Computed values

We ran HSE06 on Ca on Zr's site in PbZrO3 in Pbam (remark: a further charge may be stable) and found that its highest stable charge state is 0.00 e and its minimum stable charge state is -2 e.